With rev-vdW-DF2, we obtain for CHC on N-precovered Rh(111) (6.0 N/nm²) (surface cell area 1.01 nm²) (remark: the layer has a lower arrangement that the search missed) a nearest-neighbour C_ads–Rh_surf distance of 1.92 Å, a C–C bond length in the adsorbate of 1.33 Å and a C-H bond length of the adsorbed species of 1.09 Å.